| Crystal | Symmetry | Method | Volume per atom [Å3/atom] |
|---|---|---|---|
| WMo₈ | I4/mmm | PET-OMat-S (machine-learned potential) | 15.8 |
| CdBe₂Se₃ | Cc | DFT-PBEsol | 20.1 |
| Hf₂Zr₄FeSn₂ | Amm2 | DFT (r2SCAN) | 21.1 |
| Mg₂B | P3̄m1 | DFT-PBEsol | 15.7 |